DFT-HSE06 predicts that rhombohedral VB3(11-20) surface in R-3m (slab thickness = 4.4 Å) has a density of states within about 0.2 eV of the Fermi energy of 0.210 states/eV per atom. DFT-r2SCAN predicts that TiIrAu in C2/m has a density of states within about 0.2 eV of the Fermi energy of 0.561 states/eV per atom. DFT-r2SCAN gives orthorhombic BaSr2RhO5(0 1 0) surface in Immm (slab thickness = 8.9 Å) a density of states within about 0.2 eV of the Fermi energy of 0.145 states/eV per atom, a spin polarisation of the electronic states near the Fermi level of -95.03 % and a maximum spin magnetic moment on a single atom of 0.705 μB. DFT-PBEsol predicts that CaIr2SiGe in P4/nmm has a density of states within about 0.2 eV of the Fermi energy of 0.479 states/eV per atom, a VRH shear modulus G of 46.66 GPa, an isotropic Young's modulus in the Voigt–Reuss–Hill (VRH) scheme of 127.6 GPa, a stiffness matrix element C11 of 206.8 GPa, a stiffness matrix element C12 of 142.4 GPa and a stiffness matrix element C13 of 130.6 GPa.